Simulation summary

Q: What does GGA-PBEsol give for Pb substituting for In in LaInPo2 (space group Amm2) (1 in 6)?
A: The substitution energy is 0.52 eV.

Task: estimate the LDA result for As substituting for Mo (site 2 of 2) in Zn3Mo2O9 (space group P2_1/m) (1 in 4) (remark: doubtful: it includes the strain energy of another functional's geometry).
Answer: substitution energy 5.25 eV